WC predicts that HgZn₄S₅ [R3m] has an electron band mass of 0.12 m₀.

DFT (PBE) predicts that HfZrSnO6 [P3m1] has an electron band mass of 0.69 m₀.

GLLB-SC gives CsRbSnBr₂Cl₄ [I4̄m2] an electron band mass of 0.67 m₀.

RPBE+D3 gives Li₂AgF₃ [P6₃/mcm] an electron band mass of 0.71 m₀.

DFT (PBE) gives Sc₂GaAlN₄ [P3m1] an electron band mass of 0.30 m₀.

DFT (PBE) predicts that scandium aluminate [R3c] (+3.6% uniaxial strain along [11-20]) (remark: doubtful) has an electron band mass of 2.82 m₀.

DFT (PBEsol) gives SnGe2Si3N8 [C2] (+1% biaxial strain in the (001) plane) an electron band mass of 0.30 m₀.

mBJ predicts that high-temperature Ru₂Ge₃ (-0.75% biaxial strain in the (001) plane) has an electron band mass of 1.89 m₀.

vdW-DF predicts that BaNiF4 [Cmc21] (remark: doubtful) has an electron band mass of 1.82 m₀.

r2SCAN+rVV10 predicts that SnHfO₄ [P4̄2₁m] (+3% uniaxial strain along [110]) has an electron band mass of 0.40 m₀.

DFT (PBE) predicts that HgGeSe₂ [Pmn2₁] (-1.2% biaxial strain in the (001) plane) (remark: doubtful: it relaxed to a cell whose proportions differ from the given one's by over 8%) has an electron band mass of 0.33 m₀.

DFT-LDA gives CdHg5Te6 [C2] (+3% biaxial strain in the (001) plane) (remark: doubtful: the gap is so narrow that the bands may be inverted) an electron band mass of 0.45 m₀.